Computed values

HSE06-D3//r2SCAN+rVV10 predicts that W(CO)6 on the clean rutile SnO2(110) surface (molecular adsorption, coverage 0.78 nm⁻²) (remark: not checked against measurements; depends on the slab's thickness) has a ΔE_ads (negative means binding) of -1.19 eV.